compound; method; remark; result
one Ru atom on free-standing pristine monolayer GaS; rev-vdW-DF2 on r²SCAN+rVV10 geometries; "the same calculation in r2SCAN+rVV10 missed its lab check; the highest hop lies on one face, not in the crossing"; energy of the transition state for crossing the sheet, with the free atom as zero -1.86 eV
one Cr atom on free-standing monolayer 1H-MoS2 with O in place of both S atoms of one column; HSE06+rVV10 on r²SCAN+rVV10 geometries; "the same calculation in r2SCAN+rVV10 missed its lab check; the path crosses beside the opening"; "energy of the transition state for crossing the sheet, with the free atom as zero 2.07 eV; relative energy of the pass-through transition state (zero: adatom on pristine sheet) 3.28 eV"
Mn single atom on pristine InSe monolayer, free-standing; RPBE on r²SCAN+rVV10 geometries; "the same calculation in r2SCAN+rVV10 missed its lab check; the top is a crossing of two electronic states; may not be converged"; energy of the transition state for crossing the sheet, with the free atom as zero -0.29 eV
one Cu atom on defect-free freestanding single-layer 1T-HfS2; RPBE on r²SCAN+rVV10 geometries; "the same calculation in r2SCAN+rVV10 missed its lab check; may not be converged"; energy of the transition state for crossing the sheet, with the free atom as zero 0.63 eV
single Hf atom on freestanding 1T-PtS2 monolayer with one S vacancy in the top S layer; RPBE on r²SCAN+rVV10 geometries; the same calculation in r2SCAN+rVV10 missed its lab check; "energy of the transition state for crossing the sheet, with the free atom as zero -3.73 eV; relative energy of the pass-through transition state (zero: adatom on pristine sheet) 0.95 eV"
one Mo atom on a perfect, vacancy-free 1H-MoS2 ML sheet (freestanding); r²SCAN+rVV10; "this method missed its lab check; the saddle is unconfirmed"; "energy of the transition state for crossing the sheet, with the free atom as zero 0.91 eV; ΔETS for passing through the sheet (ref. bulk Mo) 6.90 eV"
Sr single atom on pristine InSe monolayer, free-standing; r²SCAN+rVV10; "this method missed its lab check; may not be converged"; "energy of the transition state for crossing the sheet, with the free atom as zero -0.61 eV; ΔETS for passing through the sheet (ref. bulk Sr) 1.36 eV"
one Y atom on defect-free freestanding single-layer 1T-SnS2; HSE06+rVV10 on r²SCAN+rVV10 geometries; "the same calculation in r2SCAN+rVV10 missed its lab check; a lower path may be missing; may not be converged"; energy of the transition state for crossing the sheet, with the free atom as zero -3.79 eV
one Pd atom on free-standing graphene with a divacancy whose 4 rim atoms are replaced by N and O in turn; r²SCAN+rVV10; "this method missed its lab check; may not be converged"; "energy of the transition state for crossing the sheet, with the free atom as zero -1.58 eV; ΔETS for passing through the sheet (ref. bulk Pd) 2.86 eV; relative energy of the pass-through transition state (zero: adatom on pristine sheet) -0.06 eV"
single W atom on free-standing monolayer 1H-MoSe2 with one Se of the top layer substituted by O; rev-vdW-DF2 on r²SCAN+rVV10 geometries; "the same calculation in r2SCAN+rVV10 missed its lab check; the top is a crossing of two electronic states"; "energy of the transition state for crossing the sheet, with the free atom as zero -1.78 eV; relative energy of the pass-through transition state (zero: adatom on pristine sheet) -0.04 eV"
one Sb atom on free-standing monolayer 1H-MoS2 with Re in place of one Mo; RPBE on r²SCAN+rVV10 geometries; "the same calculation in r2SCAN+rVV10 missed its lab check; may not be converged"; "energy of the transition state for crossing the sheet, with the free atom as zero 5.79 eV; relative energy of the pass-through transition state (zero: adatom on pristine sheet) 5.59 eV"
single Al atom on freestanding InSe monolayer with one Se vacancy in the top Se layer; RPBE on r²SCAN+rVV10 geometries; the same calculation in r2SCAN+rVV10 missed its lab check; "energy of the transition state for crossing the sheet, with the free atom as zero -0.67 eV; relative energy of the pass-through transition state (zero: adatom on pristine sheet) 0.24 eV"
lone zirconium adatom on suspended monolayer graphene with a subnanometre one-ring pore (six C atoms removed) whose 6 edge atoms are each capped by one hydrogen atom; RPBE on r²SCAN+rVV10 geometries; the same calculation in r2SCAN+rVV10 missed its lab check; "energy of the transition state for crossing the sheet, with the free atom as zero -0.97 eV; relative energy of the pass-through transition state (zero: adatom on pristine sheet) 0.41 eV"
1T-SnS2 monolayer, free-standing, with adjacent upper-face and lower-face S vacancies at minimum separation and one Ta atom; RPBE on r²SCAN+rVV10 geometries; the same calculation in r2SCAN+rVV10 missed its lab check; "energy of the transition state for crossing the sheet, with the free atom as zero -6.21 eV; relative energy of the pass-through transition state (zero: adatom on pristine sheet) 0.37 eV"
single Mn atom on freestanding 1T-SnS2 monolayer with one S vacancy in the top S layer; HSE06+rVV10 on r²SCAN+rVV10 geometries; the same calculation in r2SCAN+rVV10 missed its lab check; "energy of the transition state for crossing the sheet, with the free atom as zero -1.31 eV; relative energy of the pass-through transition state (zero: adatom on pristine sheet) 1.52 eV"
free-standing monolayer 1H-MoS2 with a 21.8°, S-S-bonded 5-7 tilt boundary and one adsorbed Al atom; rev-vdW-DF2 on r²SCAN+rVV10 geometries; "the same calculation in r2SCAN+rVV10 missed its lab check; the highest hop lies on one face, not in the crossing"; "energy of the transition state for crossing the sheet, with the free atom as zero -2.30 eV; relative energy of the pass-through transition state (zero: adatom on pristine sheet) -0.80 eV"
Au/1H-WS2 free-standing monolayer with a four-S vacancy cluster made of two adjacent empty columns (one Au atom); r²SCAN+rVV10; this method missed its lab check; "energy of the transition state for crossing the sheet, with the free atom as zero -0.50 eV; ΔETS for passing through the sheet (ref. bulk Au) 3.32 eV; relative energy of the pass-through transition state (zero: adatom on pristine sheet) 0.47 eV"
single Se atom on freestanding pristine hexagonal 2L-SiO2; HSE06-D3(BJ) on r²SCAN+rVV10 geometries; "r2SCAN+rVV10 missed the one such barrier measured; partly strain, at r2SCAN+rVV10's lattice constant"; energy at the translocation transition state referenced to the gas-phase atom 0.94 eV
one Rh atom on defect-free freestanding single-layer 1T-HfSe2; r²SCAN+rVV10; "this method missed its lab check; may not be converged"; "energy of the transition state for crossing the sheet, with the free atom as zero -2.55 eV; ΔETS for passing through the sheet (ref. bulk Rh) 3.24 eV"
one Ru atom on free-standing monolayer 1H-MoSe2 with a vacancy of one Mo and all its six Se neighbours; rev-vdW-DF2 on r²SCAN+rVV10 geometries; "the same calculation in r2SCAN+rVV10 missed its lab check; includes a lasting relaxation of the sheet; the empty opening is metastable"; "energy of the transition state for crossing the sheet, with the free atom as zero -6.56 eV; relative energy of the pass-through transition state (zero: adatom on pristine sheet) -3.76 eV"
single Ir atom on free-standing monolayer 1H-MoTe2 with one Te of the top layer substituted by O; rev-vdW-DF2 on r²SCAN+rVV10 geometries; "the same calculation in r2SCAN+rVV10 missed its lab check; may not be converged"; "energy of the transition state for crossing the sheet, with the free atom as zero -3.61 eV; relative energy of the pass-through transition state (zero: adatom on pristine sheet) 0.05 eV"
one Ti atom on free-standing monolayer 1H-WSe2 with O in place of one Se of the upper face; HSE06+rVV10 on r²SCAN+rVV10 geometries; the same calculation in r2SCAN+rVV10 missed its lab check; "energy of the transition state for crossing the sheet, with the free atom as zero -0.51 eV; relative energy of the pass-through transition state (zero: adatom on pristine sheet) 0.85 eV"
single Li atom on unsupported 1H-phase MoSe2 monolayer with a pore left by removing one Mo and its full shell of six Se; r²SCAN+rVV10; "this method missed its lab check; the top is a crossing of two electronic states; the empty opening is metastable"; "energy of the transition state for crossing the sheet, with the free atom as zero -3.21 eV; ΔETS for passing through the sheet (ref. bulk Li) -1.59 eV; relative energy of the pass-through transition state (zero: adatom on pristine sheet) -1.61 eV"
single Sn atom on free-standing monolayer 1H-MoSe2 with a V_MoSe3 vacancy complex (one Mo and three neighbouring Se, cut from the upper face); RPBE on r²SCAN+rVV10 geometries; "the same calculation in r2SCAN+rVV10 missed its lab check; the top is a crossing of two electronic states"; "energy of the transition state for crossing the sheet, with the free atom as zero -1.99 eV; relative energy of the pass-through transition state (zero: adatom on pristine sheet) -1.41 eV"
single Ti atom on unsupported 1H-phase MoS2 monolayer with a pore left by removing one Mo and its full shell of six S; rev-vdW-DF2 on r²SCAN+rVV10 geometries; "the same calculation in r2SCAN+rVV10 missed its lab check; the top is a crossing of two electronic states; the empty opening is metastable"; "energy of the transition state for crossing the sheet, with the free atom as zero -7.23 eV; relative energy of the pass-through transition state (zero: adatom on pristine sheet) -4.51 eV"
one Y atom on free-standing monolayer h-BN with a single N vacancy; HSE06+rVV10 on r²SCAN+rVV10 geometries; "the same calculation in r2SCAN+rVV10 missed its lab check; a lower path may be missing"; "energy of the transition state for crossing the sheet, with the free atom as zero 1.11 eV; relative energy of the pass-through transition state (zero: adatom on pristine sheet) 1.64 eV"
isolated Y atom on suspended pristine bilayer SiO2 (hexagonal); RPBE on r²SCAN+rVV10 geometries; "the same calculation in r2SCAN+rVV10 missed its lab check; the path didn't fully converge"; energy of the transition state for crossing the sheet, with the free atom as zero 1.71 eV
isolated Ir atom on suspended pristine bilayer SiO2 (hexagonal); r²SCAN+rVV10; "this method missed its lab check; the top is a crossing of two electronic states"; "energy of the transition state for crossing the sheet, with the free atom as zero 0.07 eV; ΔETS for passing through the sheet (ref. bulk Ir) 7.65 eV"
one Fe atom on defect-free freestanding single-layer 1T-PtSe2; rev-vdW-DF2 on r²SCAN+rVV10 geometries; "the same calculation in r2SCAN+rVV10 missed its lab check; may not be converged"; energy of the transition state for crossing the sheet, with the free atom as zero -2.11 eV
single Se atom on freestanding 1L h-BN with one V_B defect; RPBE-D3(0) on r²SCAN+rVV10 geometries; "r2SCAN+rVV10 missed the one such barrier measured; partly strain, at r2SCAN+rVV10's lattice constant"; "energy at the translocation transition state referenced to the gas-phase atom -2.01 eV; energy relative to an adatom on the pristine sheet (at the transition state for passing through) -1.60 eV"
Ta single atom on free-standing 1H-phase MoS2 monolayer with one Re dopant occupying one Mo site; r²SCAN+rVV10; this method missed its lab check; "energy of the transition state for crossing the sheet, with the free atom as zero -3.22 eV; ΔETS for passing through the sheet (ref. bulk Ta) 5.09 eV; relative energy of the pass-through transition state (zero: adatom on pristine sheet) -0.10 eV"
Hf single atom on pristine InSe monolayer, free-standing; rev-vdW-DF2 on r²SCAN+rVV10 geometries; "the same calculation in r2SCAN+rVV10 missed its lab check; the atom pulls one of the sheet's from its place"; energy of the transition state for crossing the sheet, with the free atom as zero -3.55 eV